Calculated properties

Within r2SCAN on HSE06 geometries, the vacancy-Nb pair (Va_O–Nb_Hf) in baddeleyite-type hafnia (charge -1, spin 1, on the O site with 4 Hf at a mean 2.20 Å, about C1 symmetry, nucleus: Nb with 6 O at 2.12 to 2.26 Å, part of the defect and with the most spin) (remark: transition-metal guests' couplings missed their lab check; much of the isotropic part may be the PAW potential's error; the PAW potential put a test molecule's isotropic part far off; the orbital term is left out, and may be large; in a test radical the isotropic part was over 25% off the all-electron value) is found to have an isotropic HFCC of niobium-93 of -160 MHz.